DFT results

Crystal	Case	Theory	Remark	Result
isolated slab with 6 metal-atom layers built from bulk P21/c HfO₂ in the (001) orientation	O → 2 F substitution, 1 per 26 Å² on each side	r²SCAN+rVV10	not checked against measurements	change from the bulk in the spacing between cation layers 1 and 2 (counted from the surface, mean of both faces) -0.5 %; change from the bulk in the spacing between cation layers 2 and 3 (counted from the surface, mean of both faces) 0.2 %; change from the bulk in the spacing between cation layers 3 and 4 (counted from the surface, mean of both faces) 0.1 %
vacuum-separated Hf₀.₅Zr₀.₅O₂ (101) slab containing 5 cation planes and constructed from the tetragonal structure (space group P42/nmc)	orientation given in the axes of a 3.6 × 3.6 × 5.2 Å cell, Hf planes alternating with Zr planes, 1 HF per surface, in-plane cell area 45 Å²	r²SCAN+rVV10	not checked against measurements; sensitive to the arrangement of H	change from the bulk in the spacing between cation layers 1 and 2 (counted from the face with the higher vacuum level) -1.0 %; change from the bulk in the spacing between cation layers 2 and 3 (counted from the face with the higher vacuum level) 0.1 %; change from the bulk in the spacing between cation layers 3 and 4 (counted from the face with the higher vacuum level) 0.0 %; change from the bulk in the spacing between cation layers 4 and 5 (counted from the face with the higher vacuum level) -0.6 %